Simulation summary

compound, case, functional, remark, result
"dried non-crystalline SiO2 with strained, surface-exposed Si and free OH at an areal density of 1.4 nm⁻²", "surface Si atom (bonded to 4 O, and to O of the adsorbate; 1.5 Å below the adsorbate-free surface's top heavy atom) beside intact adsorbed butanal, coverage 0.69 per nm²", PBEsol ΔSCF on r2SCAN+rVV10 geometries, "its lab check passed, but had no case like this; one small patch, and a learned potential made the glass; the surface is metastable, as it has a lower form; at best metastable, as a reacted form is lower", "Si 2p3/2 binding energy (referenced to the vacuum level of the adsorbate-free surface, calibrated to one measured line) 109.25 eV; EB(Si 2p3/2) − EB(substrate Si 2p3/2) 0.68 eV"
amorphous HfO2, "one H2 molecule, at one cell's bottleneck, in a ring of 4 Hf and 4 O atoms, centred 1.61 Å from the nearest atom of the undisturbed glass, closest contact H to O 1.82 Å", rev-vdW-DF2 on r2SCAN+rVV10 geometries, "not checked against measurements; a learned potential made the glass; for the intact gas, which may also react with the glass", "activation energy of permeability (peak of the lowest-barrier path across the glass, gas-phase reference) 2.01 eV; migration energy Em (deepest site to the peak of the lowest-barrier path across the glass) 1.81 eV"
beta-N4Si3, "O_i-O_i associate, charge -2, on the N site with 3 Si at 1.73 to 1.74 Å", r2SCAN, such values missed their lab check, initial-state N 1s core-level binding energy shift relative to the pristine crystal for an atom 3.4 Å from the defect center -1.03 eV; initial-state Si 2p core-level binding energy shift relative to the pristine crystal for an atom 3.6 Å from the defect center -0.88 eV; initial-state Si 2p core-level binding energy shift relative to the pristine crystal for an atom 4.5 Å from the defect center -1.50 eV
aqueous-phase scission of the tungsten–oxygen bond in WO2(OH)-OWO2OH (a molecular model for WO3) by HCl, "3 further explicit waters, etchant at 1 mol/L, its parts already together, a path on which the metal first binds the new group", PBE0-D3(BJ)/SMD//B3LYP-D4, "this method missed its lab check; the change with temperature is unreliable; rough, as its top isn't a saddle; the metal has fewer neighbors than in many solids, so may react far more easily than its film; the metal may hold too few waters; ωB97M-V's barriers on metals are below measured ones; forms with a further bridge, which can be much lower, were left out", log10(k_Eyring/s⁻¹) per bond at 80 °C with 1 mol/L pre-associated etchant 6.3